| compound | symmetry | system | theory | net magnetic moment μ [μB per atom] |
|---|---|---|---|---|
| tetragonal Fe4Co3Ni | I4/mmm | -1.2% biaxial strain in the (100) plane | rVV10 | 2.07 |